Formula  Case  Theory  Result
the third intermediate in the aqueous cleavage of the Si-N bond of Si(NH2)2(OH)-NHSiH3 (a cluster model of silicon nitride) by NH2OH (by its O)  3 further explicit waters, etchant at 1 mol/L, associative path; at this point: adduct  B3LYP-D4/C-PCM  Si–N(leaving group) distance 2.032 Å
the third intermediate in the aqueous cleavage of the Si-N bond of Si(NH2)2F-NHSiH3 (a cluster model of silicon nitride) by water (helped by NH3)  3 further explicit waters, etchant at 1 mol/L, associative path; at this point: adduct  B3LYP-D4/C-PCM  Si–N(leaving group) distance 1.745 Å; silicon–oxygen distance in the new bond 1.629 Å; angle of the new bond relative to the bond to the leaving group 121 deg
second transition state in the aqueous cleavage of the Si-N bond of SiF2-NH in the ring SiF2NH(SiH2NH)2 (a cluster model of silicon nitride) by F⁻  3 further explicit waters, etchant at 1 mol/L, associative path; at this point: 2 H transfers  B3LYP-D4/C-PCM  Si–N(leaving group) distance 1.873 Å; magnitude of the imaginary wavenumber 762 1/cm
first transition state in the aqueous cleavage of the Si-N bond of Si(NHSiH3)(OH)2-NHSiH3 (a cluster model of silicon nitride) by HF with H3O⁺  3 further explicit waters, etchant at 1 mol/L, its parts already together, associative path; at this point: Si-F forms  B3LYP-D4/C-PCM  Si–N(leaving group) distance 1.693 Å; magnitude of the imaginary wavenumber 97 1/cm; forming Si–F bond distance 2.554 Å; angle θ between the incipient bond and the bond to the leaving group (LG) 79 deg
Si(NH₂)(OH)₂-N(SiH₃)₂ (silicon nitride cluster model) + H₃PO₄ in water at the first intermediate of Si-N cleavage  3 further explicit waters, etchant at 1 mol/L, associative path; at this point: adduct  B3LYP-D4/C-PCM  Si–N(leaving group) distance 1.749 Å
the third intermediate in the aqueous cleavage of the Si-N bond of Si(NHSiH3)3-NH2 (a cluster model of silicon nitride) by HF with H3PO4  3 further explicit waters, etchant at 1 mol/L, its parts already together, associative path; at this point: adduct  B3LYP-D4/C-PCM  Si–N(leaving group) distance 1.979 Å
fourth transition state in the aqueous cleavage of the Si-N bond of SiF3-NHSiH3 (a cluster model of silicon nitride) by HF with acetic acid  3 further explicit waters, etchant at 1 mol/L, its parts already together, associative path; at this point: Si-N breaks and H transfer  B3LYP-D4/C-PCM  Si–N(leaving group) distance 3.205 Å; magnitude of the imaginary wavenumber 53 1/cm
the first transition state in the aqueous cleavage of the Si-N bond of SiF-NH at a corner of the cage Si4(NH)6, whose other corners bear H (a cluster model of silicon nitride) by HF  3 further explicit waters, etchant at 1 mol/L, associative path; at this point: Si-F forms  B3LYP-D4/C-PCM  Si–N(leaving group) distance 1.730 Å; magnitude of the imaginary wavenumber 137 1/cm; forming Si–F bond distance 2.400 Å; angle θ between the incipient bond and the bond to the leaving group (LG) 172 deg
first intermediate formed when water, aided by NH₃, cleaves the Si-N bond of the silicon nitride model cluster Si(NHSiH₃)₃-NH₂ in aqueous solution  3 further explicit waters, etchant at 1 mol/L, associative path; at this point: adduct  B3LYP-D4/C-PCM  Si–N(leaving group) distance 1.778 Å; silicon–oxygen distance in the new bond 1.871 Å; angle of the new bond relative to the bond to the leaving group 89 deg
fifth transition state in the aqueous cleavage of the Si-N bond of Si(NH2)2(OH)-N(SiH3)2 (a cluster model of silicon nitride) by water (helped by H3PO4)  3 further explicit waters, etchant at 1 mol/L, associative path; at this point: Si-O breaks  B3LYP-D4/C-PCM  Si–N(leaving group) distance 1.766 Å; magnitude of the imaginary wavenumber 72 1/cm
second intermediate in the aqueous cleavage of the Si-N bond of Si(OSi(OH)3)(OH)2-NHSiH3 (a cluster model of nitride with silica on it) by F⁻  3 further explicit waters, etchant at 1 mol/L, associative path; at this point: adduct  B3LYP-D4/C-PCM  Si–N(leaving group) distance 1.972 Å; silicon–fluorine distance in the new bond 1.735 Å; angle of the new bond relative to the bond to the leaving group 177 deg
the fourth intermediate in the aqueous cleavage of the Si-N bond of Si(OSiH3)(NH2)2-NHSiH3 (a cluster model of silicon oxynitride) by H3PO4  3 further explicit waters, etchant at 1 mol/L, associative path; at this point: adduct  B3LYP-D4/C-PCM  Si–N(leaving group) distance 1.923 Å
second intermediate in the aqueous cleavage of the Si-N bond of SiF3-N(SiH3)2 (a cluster model of silicon nitride) by H3PO4 with H3O⁺  3 further explicit waters, etchant at 1 mol/L, its parts already together, associative path; at this point: adduct  B3LYP-D4/C-PCM  Si–N(leaving group) distance 1.952 Å; silicon–oxygen distance in the new bond 1.656 Å; angle of the new bond relative to the bond to the leaving group 88 deg
transition state of the gas-phase reaction Si(CH3)3(NHSi(CH3)3) + cyclo[OSiH2OSiH2] → Si(CH3)3(NHSiH2OSiH2OSi(CH3)3)  singlet path; second reactant: a molecular model of a siloxane ring of two Si; surface modeled: silica  ωB97X-D3(BJ)  breaking Si–N bond length 1.91 Å; breaking-bond Si-N MBO 0.70; breaking Si–O bond length 2.11 Å; breaking-bond Si-O MBO 0.41; forming Si–O bond length 2.05 Å; BO_Mayer(Si–O) of the forming bond 0.46
second transition state in the aqueous cleavage of the Si-N bond of SiF3-NHSiH3 (a cluster model of silicon nitride) by water (helped by ethylenediamine)  3 further explicit waters, etchant at 1 mol/L, associative path; at this point: 2 H transfers  B3LYP-D4/C-PCM  Si–N(leaving group) distance 1.717 Å; magnitude of the imaginary wavenumber 999 1/cm
the second transition state in the aqueous cleavage of the Si-N bond of Si(NH2)3-N(CH3)SiH3 (a cluster model of SiCN) by water  3 further explicit waters, in pure water, associative path; at this point: H transfer  B3LYP-D4/C-PCM  Si–N(leaving group) distance 1.924 Å; magnitude of the imaginary wavenumber 844 1/cm